Computed values

With HISS, we obtain for H_i in the interfacial region of SiO2 on Si(001) (0.4 Å inside a-SiO2 from interface 1, coordinated by 1 O (q = +1) or 1 Si (q = -1)) (remark: one site in one model; a metastable level in HSE06; its rebonding leaves an atom further out short of a bond; the same calculation in HSE06 missed its lab check) a defect level (+1/0) above E_V of silicon of 1.11 eV and a defect level (0/-1) above E_V of silicon of 1.02 eV.
With r²SCAN, we obtain for an O vacancy near the interface of HfSiO4 on Si(001) (4.0 Å into the amorphous HfSiO4 from interface 1, the upper (001) face of Si against HfSiO4, at a site bonded to 2 Hf + 1 Si) (remark: one site in one model; the same calculation in HSE06 missed its lab check) a defect level (+1/0) above E_V of silicon of 0.64 eV.